Simulation summary

Task: estimate the r²SCAN+rVV10 result for a parallel bilayer of WSi2N4 with its upper layer shifted 5/12 of the cell's long diagonal from AbBcBbA AbBcBbA stacking (at -2% biaxial strain, sites lettered from the bottom, anions in capitals, AbBcBbA BcCaCcB is at 1/3) (remark: not checked against measurements).
Answer: energy relative to AbBcBbA BcCaCcB stacking 6.06 meV per unit cell, interlayer spacing between the facing atomic planes 3.034 Å and electrostatic potential step (vacuum above minus below) 70.7 mV

Task: estimate the r²SCAN+rVV10 result for a parallel bilayer of MoSi2N4 with its upper layer shifted 1/6 of the cell's long diagonal from AbBcBbA AbBcBbA stacking (at -4% biaxial strain, sites lettered from the bottom, anions in capitals, AbBcBbA BcCaCcB is at 1/3) (remark: not checked against measurements).
Answer: energy relative to AbBcBbA BcCaCcB stacking 28.90 meV per unit cell, interlayer spacing between the facing atomic planes 3.198 Å and electrostatic potential step (vacuum above minus below) 17.5 mV

Task: estimate the r²SCAN+rVV10 result for a bilayer of WSiGeN4 (N-Ge-N-W-N-Si-N from the bottom) on WSiGeN4 (N-Si-N-W-N-Ge-N from the bottom) with its upper layer shifted 1/6 of the cell's long diagonal from AbBcBbA AbBcBbA stacking (sites lettered from the bottom, anions in capitals, AbBcBbA BcCaCcB is at 1/3) (remark: not checked against measurements).
Answer: energy relative to AbBcBbA BcCaCcB stacking 45.15 meV per unit cell, interlayer spacing between the facing atomic planes 3.129 Å and electrostatic potential step (vacuum above minus below) 18.1 mV